DFT results

When an O atom (bonded to 2 In and 2 Zn at 1.98 to 2.18 Å) in a-InGaZnO4 (cooling rate 270 K/ps) (defect-free, quenched sample 7) is calculated with r2SCAN (remark: such values missed their lab check; a learned potential made the glass), the C_Q(¹⁷O) is 1.91 MHz and the ηQ is 0.38.